Computed values

Compound; Case; Method; Remark; log10 of the uptake selectivity for Ru(0001) over SiOCH (ratio of rates) at 150 °C
clean Ru(0001) vs. SiOCH modelled as methylated a-SiO2 with 2.8 Si-CH3/nm² and 1.4 OH/nm²; "initial uptake of tricarbonyl(trimethylenemethane)ruthenium after the inhibitor N,N-dimethylaniline (100 Pa; a layer with a one-molecule gap in each cell wherever it stays), gas-phase precursor at a pressure of 10 Pa"; transition-state theory on rev-vdW-DF2//r2SCAN+rVV10 (no better than guessing on published processes); "this method missed its lab check on sticking probabilities; first steps on ideal surfaces, not a film's selectivity; one patch of a glass that a learned potential made; the slab may have a lower form; this approach missed its lab check on selectivity; uptake on Ru(0001) may be too high; uptake on SiOCH may be too low"; 11.3